{"compound": "diamond cubic Si", "space_group": "Fd-3m", "system": "Sn on Si's site next to interstitial Ni, charge +1, spin 1/2, about Cs symmetry, nucleus: Ni with 5 Si at 2.26 to 2.38 Å and 1 Sn at 2.52 Å, part of the defect and with the most spin", "method": "DD-PBE0 on HSE06 geometries", "remark": "transition-metal guests' couplings missed their lab check; sensitive to the k-mesh; much of the isotropic part may be the PAW potential's error; the orbital term is left out, and may be large", "A_iso(⁶¹Ni) [MHz]": 22.0}